- 4H-SiC (space group P63mc), interstitial Mg, 4H polytype, charge +2, no free-carrier scattering, averaged over directions: HSE06 (partly with r2SCAN force constants) + T-matrix and Boltzmann transport (remark: the same calculation in r2SCAN missed its lab check on dopants that give free carriers; the defect's scattering is probably a little low; from a small supercell, whose images affect the defect strongly) lattice thermal conductivity at 300 K (1e17 defects/cm³) 471 W/(m K), lattice thermal conductivity at 300 K (1e18 defects/cm³) 466 W/(m K), lattice thermal conductivity at 300 K (1e19 defects/cm³) 426 W/(m K), lattice thermal conductivity at 300 K (1e20 defects/cm³) 293 W/(m K), lattice thermal conductivity at 300 K (1e21 defects/cm³) 140 W/(m K)